DFT results

## Ga4P3SCl (space group Pnma)
r²SCAN+D4 results
conduction-band effective mass: 0.76 mₑ

## Pb2HfTiO6 (space group P4mm)
r2SCAN results
conduction-band effective mass: 1.20 mₑ

## GaInS2 (space group P63mc)
r²SCAN+rVV10 results
conduction-band effective mass: 0.21 mₑ

## CdSb2S3Br2 (space group P-3m1)
r²SCAN+rVV10 results
conduction-band effective mass: 0.26 mₑ

## AcRbO2 (space group R-3m)
r2SCAN results
conduction-band effective mass: 0.40 mₑ

## CuBO2 (space group I-42d)
r2SCAN results
conduction-band effective mass: 0.55 mₑ

## inverse spinel In2MgO4 (space group Imma)
r2SCAN results
conduction-band effective mass: 0.25 mₑ

## InTe (space group C2/m)
r²SCAN+rVV10 results
conduction-band effective mass: 0.27 mₑ
experimental value: InTe (tetragonal, I4/mcm): electron mass = 0.09 m_e

## GaZn2AgTe4 (space group Pmn21)
r²SCAN+rVV10 results
conduction-band effective mass: 0.12 mₑ

## LiSiON (space group P3m1)
r2SCAN results
conduction-band effective mass: 0.59 mₑ

## HoLiS2 (space group R-3m)
r²SCAN+rVV10 results
conduction-band effective mass: 0.45 mₑ

## Zr2Se3S3 (space group Pm)
r2SCAN results
conduction-band effective mass: 0.44 mₑ

## AgTlS (space group Pnma)
r²SCAN+rVV10 results
conduction-band effective mass: 0.37 mₑ

## ZrIn2S4Cl2 (space group C2/m)
r²SCAN+rVV10 results
conduction-band effective mass: 1.66 mₑ

## SnCu2BaS4 (space group P3121)
r2SCAN results
conduction-band effective mass: 0.19 mₑ

## AcBiOS2 (space group C2/m)
r2SCAN results
conduction-band effective mass: 0.43 mₑ

## In2AsSeI (space group Pmn21)
r²SCAN+rVV10 results
conduction-band effective mass: 0.15 mₑ

## In2GeSiO6 (space group P312)
r2SCAN results
conduction-band effective mass: 0.31 mₑ

## AgCs2GeCl5 (space group Ima2)
r2SCAN results
conduction-band effective mass: 0.84 mₑ

## hexagonal InGaO3 (space group P63/mmc)
r2SCAN results
conduction-band effective mass: 0.23 mₑ

## ZrI2 (space group R3m)
r²SCAN+rVV10 results
conduction-band effective mass: 0.59 mₑ

## Tl2TiF6 (space group P-3m1)
r2SCAN results
conduction-band effective mass: 16.16 mₑ

## cubic MnKCl3
r²SCAN+U+rVV10 results
conduction-band effective mass: 0.94 mₑ

## AgTlSe (space group P4/nmm)
r²SCAN+rVV10 results
conduction-band effective mass: 0.17 mₑ